DFT results

When a shorted FeCAP made of (001)-oriented Pca21 Hf$_{0.5}$Zr$_{0.5}$O$_2$ and W(110) electrodes (8 cation planes thick, ordered alloy, bcc W strained to fit the film, abrupt single-domain model, polarization counted from cubic fluorite, with 1/2 H added for each outermost cation at its top interface, at the top electrode) is calculated with PBEsol with a finer k-mesh on r²SCAN+rVV10 geometries (remark: the same calculation in r2SCAN+rVV10 missed its lab check; includes any change in the interface's bonding), the ΔΦ$_B$ for electrons (P away from electrode − P toward electrode) is 0.08 eV.

We ran r²SCAN+rVV10 on the Pt(001)/P4mm-PbTiO$_3$(001)/Pt(001) junction in short circuit (17 cation planes thick, ending in TiO2, fcc Pt strained to fit the film, abrupt single-domain model) (remark: this method missed its lab check; includes any change in the interface's bonding) and found that its ΔΦ$_B$ for electrons (P away from electrode − P toward electrode) is 0.49 eV, its electron barrier change ΔΦ$_n$ upon switching, scaled to the thick-film limit (polarization away from the electrode minus toward it) is 0.53 eV and its effective charge-screening length l$_{eff}$ is 0.025 Å.

We ran RPBE on r²SCAN+rVV10 geometries on a shorted capacitor of polar (Pca21) Hf0.5Zr0.5O2 (001) between Mo(110) electrodes (8 cation planes thick, ordered alloy, at +1% biaxial strain, bcc Mo strained to fit the film, abrupt single-domain model, polarization counted from cubic fluorite) (remark: the same calculation in r2SCAN+rVV10 missed its lab check; includes any change in the interface's bonding) and found that its ΔΦ$_B$ for electrons (P away from electrode − P toward electrode) is 0.35 eV.

When a shorted FeCAP made of (111)-oriented Pca21 Hf$_{0.5}$Zr$_{0.5}$O$_2$ and Ru(0001) electrodes (6 cation planes thick, ordered alloy, at +1% biaxial strain, hcp Ru strained to fit the film, abrupt single-domain model, polarization counted from cubic fluorite) is calculated with TASK on r²SCAN+rVV10 geometries (remark: the same calculation in r2SCAN+rVV10 missed its lab check; includes any change in the interface's bonding), the ΔΦ$_B$ for electrons (P away from electrode − P toward electrode) is -0.21 eV.

We ran PBEsol on r²SCAN+rVV10 geometries on a shorted capacitor of polar (Pca21) Hf0.5Zr0.5O2 (001) between Ti-ended TiN(111) electrodes (8 cation planes thick, ordered alloy, rock-salt TiN strained to fit the film, abrupt single-domain model, polarization counted from cubic fluorite, with 1/2 F added for each outermost cation at its top interface, at the bottom electrode) (remark: the same calculation in r2SCAN+rVV10 missed its lab check; sensitive to spin; includes any change in the interface's bonding) and found that its ΔΦ$_B$ for electrons (P away from electrode − P toward electrode) is 0.31 eV.

When the Pt(001)/P4mm-BaTiO$_3$(001)/Pt(001) junction in short circuit (13 cation planes thick, ending in TiO2, fcc Pt strained to fit the film, abrupt single-domain model) is calculated with PBEsol on r²SCAN+rVV10 geometries (remark: the same calculation in r2SCAN+rVV10 missed its lab check; carriers spilled into the film in r2SCAN+rVV10, so barriers and fields reflect a pinned band edge, not the interface; includes any change in the interface's bonding), the ΔΦ$_B$ for electrons (P away from electrode − P toward electrode) is 0.47 eV.